When KAuZrS3 (space group P21/m) is calculated with r²SCAN, the distance to the next valence band is 0.95 eV. When K3Sc3NpS8 (space group R-3m) is calculated with r²SCAN+rVV10, the hole mass (in the ab plane) is 8.4 m_e and the hole mass (along c) is 8.1 m_e. We ran r²SCAN on NaBa3IrO6 (space group R-3c) and found that its mean Bader charge (Na) is 0.86 e, its mean Bader charge (Ba) is 1.55 e, its mean Bader charge (Ir) is 1.92 e and its mean Bader charge (O) is -1.24 e. When ordered RbMg0.5Zn0.5Cl3 (space group R-3m) is calculated with r²SCAN+rVV10, the electron mass (in the ab plane) is 0.42 m_e and the electron mass (along c) is 1.8 m_e. We ran r²SCAN on Nb3AlC (space group Cmcm) and found that its states at the Fermi level per eV per atom of its element (Nb 4d) is 0.59, its states at the Fermi level per eV per atom of its element (Al 3p) is 0.099 and its states at the Fermi level per eV per atom of its element (C 2p) is 0.066. We ran r²SCAN on Ca2CoRh2Ir2B4 (space group Fmmm) and found that its field gradient Vzz (Ca) is -3.44 ×10²¹ V/m², its field gradient's asymmetry (Ca) is 0.75, its quadrupole coupling size (Ca) is 3.39 MHz, its highest NQR line (Ca) is 0.684 MHz, its field gradient Vzz (Co) is -2.93 ×10²¹ V/m² and its field gradient's asymmetry (Co) is 0.55. When CsAuC2 (space group P4/mmm) is calculated with r²SCAN, the electron mass (in the ab plane) is 0.84 m_e and the electron mass (along c) is 0.22 m_e. When K2HgNpCl6 (space group R3) is calculated with r²SCAN+rVV10, the volume is 35.4 Å³/atom.